With r2SCAN+rVV10, we obtain for amorphous Zr71Bi29 oxide (remark: a learned potential made the glass) a mass per unit volume of 6.564 g/cm³, an elastic modulus (E) of 106 GPa, an average cation CN of 6.23, an average nearest-neighbor bond length of 2.186 Å and an energy of formation of -3.05 eV/atom.
Calculations on (Sn0.78Ge0.22)O2 glass with r2SCAN+rVV10 (remark: a learned potential made the glass) yield a mass per unit volume of 6.157 g/cm³, an elastic modulus (E) of 107 GPa, an average cation CN of 5.65, an average nearest-neighbor bond length of 2.023 Å and an energy of formation of -1.71 eV/atom.
With r2SCAN+rVV10, we obtain for amorphous Si58Sr29Y13 oxide (remark: a learned potential made the glass) a mass per unit volume of 3.439 g/cm³, an elastic modulus (E) of 67.2 GPa, an average cation CN of 5.11, an average nearest-neighbor bond length of 2.105 Å and an energy of formation of -3.24 eV/atom.
With r2SCAN, we obtain for Si23.4Al17.7O30N28.9 glass (remark: a learned potential made the glass) a static dielectric constant of 8.48.
With r2SCAN with HSE06's shift, we obtain for Al-Hf-Si-O glass (cation ratio Al:Hf:Si = 66:21:13) (remark: a learned potential made the glass) a theoretical Tauc band gap of 6.06 eV and a refractive index at 633 nm of 1.750.
Calculations on Si27.3B14.7O20.3N37.7 glass with r2SCAN+rVV10 (remark: a learned potential made the glass) yield a mass per unit volume of 2.563 g/cm³, an elastic modulus (E) of 153 GPa, an average cation CN of 3.63, an average nearest-neighbor bond length of 1.631 Å and an energy of formation of -1.55 eV/atom.
With HSE06, we obtain for Mg-Si-O glass (cation ratio Mg:Si = 51:49) (remark: a learned potential made the glass) a theoretical electronic gap counting tail states of 5.30 eV.
With r2SCAN, we obtain for Al-Si-Nb-O glass (cation ratio Al:Si:Nb = 58:24:18) (remark: a learned potential made the glass) a static dielectric constant of 8.40.
With r2SCAN, we obtain for B0.7N0.3:H glass (30 at.% H, 2.272 g/cc) (remark: a learned potential made the glass) a static dielectric constant of 9.07.
Calculations on Al-Sr-O glass (cation ratio Al:Sr = 59:41) with r2SCAN+rVV10 (remark: a learned potential made the glass) yield a mass per unit volume of 3.618 g/cm³, an elastic modulus (E) of 79.8 GPa, an average cation CN of 5.06, an average nearest-neighbor bond length of 2.199 Å and an energy of formation of -3.25 eV/atom.
With r2SCAN, we obtain for Y-Nb-Zr-O glass (cation ratio Y:Nb:Zr = 45:29:26) (remark: a learned potential made the glass) a static dielectric constant of 22.1.
With r2SCAN+rVV10, we obtain for La-Hf-O glass (cation ratio La:Hf = 60:40) (remark: a learned potential made the glass) a mass per unit volume of 7.320 g/cm³, an elastic modulus (E) of 92.4 GPa, an average cation CN of 6.42, an average nearest-neighbor bond length of 2.340 Å and an energy of formation of -3.74 eV/atom.
Calculations on Hf-Zr-Si-Y-O glass (cation ratio Hf:Zr:Si:Y = 45:28:17:10) with r2SCAN (remark: a learned potential made the glass) yield a static dielectric constant of 17.2.
With r2SCAN with HSE06's shift, we obtain for HZO glass (Hf:Zr = 78:22) (remark: a learned potential made the glass) a theoretical Tauc band gap of 5.23 eV and a refractive index at 633 nm of 2.129.
Calculations on germanium-tellurium-selenium-sulfur glass (16 at.% Ge, 11 at.% Te, 29 at.% Se and 44 at.% S) with r2SCAN with HSE06's shift (remark: a learned potential made the glass; this method failed a lab check: Tauc gap, between like materials) yield a theoretical Tauc band gap of 1.68 eV.
With r2SCAN, we obtain for amorphous Fe78B16P6 (remark: a learned potential made the glass) a mass per unit volume of 7.241 g/cm³, a CN_avg of 12.2, an average nearest-neighbor bond length of 2.490 Å and an energy of formation of -0.0203 eV/atom.
Calculations on phosphorus-tellurium glass (15 at.% P and 85 at.% Te) with r2SCAN with HSE06's shift (remark: a learned potential made the glass) yield a refractive index at 1550 nm of 5.061.
Calculations on SbTe4 glass with r2SCAN with HSE06's shift (remark: a learned potential made the glass) yield a refractive index at 1550 nm of 5.204.
With r2SCAN with HSE06's shift, we obtain for amorphous Ge25Se61S14 (remark: a learned potential made the glass; this method failed a lab check: Tauc gap, between like materials) a theoretical Tauc band gap of 1.93 eV.
Calculations on amorphous Zr44Ti24Si17Y15 oxide with r2SCAN with HSE06's shift (remark: a learned potential made the glass) yield a theoretical Tauc band gap of 4.48 eV and a refractive index at 633 nm of 2.072.
Calculations on Ta-Ti-O glass (cation ratio Ta:Ti = 66:34) with r2SCAN+rVV10 (remark: a learned potential made the glass) yield a mass per unit volume of 6.622 g/cm³, an elastic modulus (E) of 101 GPa, an average cation CN of 5.65, an average nearest-neighbor bond length of 1.956 Å and an energy of formation of -3.10 eV/atom.
With r2SCAN, we obtain for glassy cobalt-iron-boron (46 at.% Co, 37 at.% Fe and 17 at.% B) (remark: a learned potential made the glass) a mass per unit volume of 7.942 g/cm³, a CN_avg of 12.3, an average nearest-neighbor bond length of 2.460 Å and an energy of formation of 0.0154 eV/atom.
Calculations on Zr-La-Si-Ti-O glass (cation ratio Zr:La:Si:Ti = 48:26:14:12) with r2SCAN (remark: a learned potential made the glass) yield a static dielectric constant of 20.2.
Calculations on amorphous As27Si10Ge9Se54 with r2SCAN with HSE06's shift (remark: a learned potential made the glass; this method failed a lab check: Tauc gap, between like materials) yield a theoretical Tauc band gap of 1.69 eV.